Calculated properties

Within CHGNet 0.3.0 (machine-learned potential), Na$_{6}$S$_{5}$O (P31m) ((0001)-plane biaxial strain: -1%) (remark: doubtful: it relaxed to a cell whose proportions differ from the given one's by over 8%) is found to have an energy relative to the unstrained cell of 0.447 meV/atom and a mean in-plane stress, positive in tension of -0.340 GPa. AuCuSn$_{2}$ (P$\bar{3}$m1) (under uniaxial strain of -0.75% in the [1$\bar{1}$00] direction) was studied in revPBE+D3(BJ), where its energy relative to the unstrained cell equals 0.115 meV/atom and its uniaxial stress, positive in tension equals -0.285 GPa. MnFe2Ni9 (P-3m1) (+3% uniaxial strain along [11-20], other dimensions held) was studied in MEAM (force field), where its energy relative to the unstrained cell equals 8.660 meV/atom and its uniaxial stress, positive in tension equals 7.821 GPa. Si7C3Ge4 (R3m) (-3% biaxial strain in the (0001) plane) was studied in DFT-PBE (remark: doubtful), where its energy relative to the unstrained cell equals 13.81 meV/atom. ordered Hg$_{0.5}$Zn$_{0.5}$S (R3m) ((11$\bar{2}$0)-plane biaxial strain: -1.6%) was studied in DFT-PBEsol, where its energy relative to the unstrained cell equals 3.928 meV/atom and its mean in-plane stress, positive in tension equals -1.711 GPa. Within PET-OMat-S (machine-learned potential), Fe$_{2}$PtNi$_{5}$ (Pmmm) ((100)-plane biaxial strain: -1.2%) is found to have an energy relative to the unstrained cell of 2.822 meV/atom and a mean in-plane stress, positive in tension of -3.249 GPa. Cd$_{5}$ZnSSe$_{5}$ (Cm) (+2.4% strain along [010], no Poisson relaxation) was studied in Stillinger-Weber (force field), where its energy relative to the unstrained cell equals 4.848 meV/atom and its uniaxial stress, positive in tension equals 2.424 GPa. ordered AlP$_{0.25}$As$_{0.75}$ (Pmm2) (biaxially strained by +3% in the (001) plane, cell otherwise fixed) was studied in CHGNet 0.3.0 (machine-learned potential), where its energy relative to the unstrained cell equals 14.88 meV/atom and its mean in-plane stress, positive in tension equals 3.335 GPa. Within PET-OMat-S (machine-learned potential), GdN (Fm-3m) (-3% biaxial strain in the (001) plane) is found to have an energy relative to the unstrained cell of 30.93 meV/atom and a mean in-plane stress, positive in tension of -11.54 GPa. Within CHGNet 0.3.0 (machine-learned potential), RhPt (P4/mmm) ((110)-plane biaxial strain: +1.6%) is found to have an energy relative to the unstrained cell of 3.155 meV/atom and a mean in-plane stress, positive in tension of 1.932 GPa. Within PET-MAD-S 1.6 (machine-learned potential), rock-salt SrS (Fm-3m) (+3% uniaxial strain along [001], other dimensions held) is found to have an energy relative to the unstrained cell of 8.193 meV/atom and a uniaxial stress, positive in tension of 2.962 GPa. A 2D form of Hf$_{2}$S$_{2}$SeTe (under an in-plane biaxial strain of +1.2%) was studied in SevenNet-l3i5 (machine-learned potential), where its energy relative to the unstrained cell equals 2.525 meV/atom and its mean in-plane stress, positive in tension equals 0.811 N/m. A 2D form of In$_{3}$GaSe$_{3}$S (under an in-plane biaxial strain of +2.4%) was studied in SevenNet-0 (machine-learned potential), where its energy relative to the unstrained cell equals 7.733 meV/atom and its mean in-plane stress, positive in tension equals 1.435 N/m. Within SevenNet-0 (machine-learned potential), W5Mo2N7 (P-6m2) (+4.5% shear strain between [0001] and [11-20]) is found to have an energy relative to the unstrained cell of 2.316 meV/atom and a shear stress of 1.929 GPa. Ge$_{5}$SiP$_{6}$ (Cm) (under uniaxial strain of -1.2% in the [100] direction) was studied in PBE+D3(BJ), where its energy relative to the unstrained cell equals 0.372 meV/atom and its uniaxial stress, positive in tension equals -0.471 GPa. Within MACE-MPA-0 (machine-learned potential), ordered W$_{0.25}$Mo$_{0.75}$N (P$\bar{6}$m2) (biaxially strained by +3% in the (0001) plane, cell otherwise fixed) is found to have an energy relative to the unstrained cell of 48.29 meV/atom and a mean in-plane stress, positive in tension of 23.40 GPa.